DFT results

We ran MS-PBEl on substitutional P on the N site (site 5 of 7) in Hf₃Zr₃TiN₇ [I4mm] (P doping level: 7.14%) and found that its density of states within about 0.4 eV of the Fermi energy is 0.354 states/eV per atom.
We ran HSE06 on the (0001) surface of Mg2ScPd2 [P-3m1] (11.0 Å film) (remark: doubtful) and found that its density of states within about 0.2 eV of the Fermi energy is 0.491 states/eV per atom.
When the (001) surface of AuAg [Imma] (16.2 Å film) is calculated with MS-B86bl (remark: doubtful: it includes the strain energy of another functional's geometry), the E_surf is 0.97 J/m².
When AuIn₂Sn₂Sb [R3̄m] is calculated with r²SCAN+SOC (remark: doubtful: it includes the strain energy of another functional's geometry), the ΔEf is 0.00 eV atom⁻¹.
When substitutional Si on the C site (site 3 of 3) in TaNbW₂C₃ [R3m] (1 in every 12 substituted) is calculated with PBEsol, the density of states within about 0.4 eV of the Fermi energy is 0.437 states/eV per atom.
When Cu₂GeSSe₂ [Imm2] is calculated with PBEsol (remark: without LO-TO splitting), the highest-frequency Γ mode without LO–TO splitting is 295 cm^-1.
When the (110) Nb₅Ru₃ surface [P4/mmm] (t_film = 4.5 Å) is calculated with r²SCAN+SOC, the vacuum work function is 4.25 eV.
When the (110) CaZr₄Zn₅ surface [P4/mmm] (t_film = 9.5 Å) is calculated with HSEsol, the computed band-gap energy is 0.00 eV.
When the (001) Y₄Ga₂N surface [I4/mmm] (t_film = 22.3 Å) is calculated with PBEsol, the density of states within about 0.2 eV of the Fermi energy is 0.493 states/eV per atom.
We ran r2SCAN on a neutral vacancy on the Ti sublattice in Ti₄MoAl₃ [P4/mmm] (cell size N_atoms = 32) (remark: doubtful: a label or description may not fit the structure that was computed) and found that its average nearest-neighbor outward relaxation at the defect site is -0.045 Å.
We ran HSE06 on K₂MgSnS₄ [I4̄2m] and found that its harmonic average of the effective mass of holes over crystal directions is 1.014 m_0.
When Al₂TeSe₄ [I4/m] is calculated with PBEsol, the compression modulus is 24 GPa.
We ran PBEsol on the (001) Lu₅Ir₂ surface [C2/c] (t_film = 7.0 Å) and found that its E_surf is 1.41 J/m².
We ran r²SCAN+rVV10+SOC on the (100) Pb₂Sn₂SeTe₃ surface [C2/m] (t_film = 14.5 Å) and found that its E_vac − E_CBM is 4.34 eV.
When a neutral vacancy on the Ir sublattice (next to 2 Co and 10 Ir) in Ir₃Co [Pmmm] (cell size N_atoms = 32) is calculated with r2SCAN, the density of states within about 0.4 eV of the Fermi energy is 0.994 states/eV per atom, the spin polarization near the Fermi level is -13.39 %, the M_tot per cell is 17.09 μ_B and the highest spin moment of any atom is 1.992 μ_B.
When AuN₂Te [P1̄] is calculated with PET-OMat-S+D3(BJ) (machine-learned potential), the ΔEf is -0.02 eV atom⁻¹.
When the (100) Zn₂Ga₂Al₃ surface [C2/m] (t_film = 22.8 Å) is calculated with HSE03, the computed band-gap energy is 0.00 eV.
When the (110) Ti₃FeIr₂ surface [P4/mmm] (t_film = 4.1 Å) is calculated with r²SCAN+SOC, the magnetic moment is 0.30 Bohr magnetons per atom.
When As substituting for Se (site 2 of 2) in Ti3S4Se2 [P3m1] (1 in 8) is calculated with r²SCAN+D3(BJ), the lattice constant a is 3.436 Å, the lattice parameter c is 17.42 Å, the average distance from the impurity site to the 3 nearest atoms is 2.583 Å and the relative change in volume per atom is -0.850 %.
When MgZr2Pd9 [P4/mmm] is calculated with r²SCAN+SOC, the density of states within about 0.4 eV of the Fermi energy is 0.474 states/eV per atom.
When the (100) surface of Nb2MoGa2 [P4/mbm] (6.7 Å film) is calculated with PBEsol+DMFT, the max. long-lived d moment (PM state) is 0.143 μ_B, the max. instantaneous d moment is 1.798 μ_B and the QP mass enhancement is 1.112.
When CaCu6Si2 [P4/mmm] is calculated with vdW-DF3-opt1, the density of states within about 0.4 eV of the Fermi energy is 0.295 states/eV per atom.
When a neutral vacancy on the Si sublattice (10-fold site) in ZrNi₃Ge₂Si₂ [Pm] (cell size N_atoms = 32) is calculated with r2SCAN (remark: doubtful: a label or description may not fit the structure that was computed), the density of states within about 0.4 eV of the Fermi energy is 0.472 states/eV per atom.
We ran B3PW91 on substitutional Fe on the Mn site (site 1 of 2) in MgMn₅O₈ [I4̄m2] (1 in every 10 substituted) (remark: not the ground state; doubtful) and found that its computed widest gap in the density of states around EF is 1.873 eV and its computed ε(lowest unoccupied) − ε(highest occupied) is 1.873 eV.
When the (100) MnNi₂Zn surface [I4/mmm] (t_film = 5.6 Å) is calculated with PBEsol, the magnetic moment is 1.17 Bohr magnetons per atom.
We ran PBEsol on a neutral Al-on-P antisite in lacroixite (NaAlPO₄F) (cell size N_atoms = 48) and found that its computed widest gap in the density of states around EF is 5.353 eV and its computed ε(lowest unoccupied) − ε(highest occupied) is 0.126 eV.
We ran PBEsol on the (010) ScTa₂Ru surface [Immm] (t_film = 6.7 Å) and found that its E_surf is 2.36 J/m².
When substitutional Zn on the Ga site (site 2 of 3) in Ba₂In₃Ga₄Sn [C222] (1 in every 12 substituted) is calculated with r2SCAN, the lattice constant a is 6.880 Å, the lattice parameter b is 6.889 Å, the lattice parameter c is 11.18 Å, the average distance from the impurity site to the 4 nearest atoms is 2.777 Å and the relative change in volume per atom is -0.301 %.
We ran HSE06 on the (101̄0) CaMgIn surface [P6̄2m] (t_film = 6.9 Å) and found that its vacuum work function is 2.93 eV.
We ran optB88-vdW on the (11-20) surface of V2ZnN [R-3m] (5.7 Å film) and found that its vacuum work function is 3.53 eV.
We ran PBEsol on the (110) Hf₃Au₅ surface [P4/mmm] (t_film = 12.4 Å) and found that its density of states within about 0.2 eV of the Fermi energy is 0.577 states/eV per atom.
We ran r2SCAN on Sc₆IrO₁₂ [R3̄] and found that its harmonic average of the effective mass of holes over crystal directions is 2.465 m_0, its Hill-averaged shear modulus GH is 76.73 GPa, its polycrystalline Young's modulus (Hill) is 201.2 GPa, its elastic stiffness c11 is 265.8 GPa, its elastic stiffness c12 is 141.5 GPa and its elastic stiffness c13 is 119.5 GPa.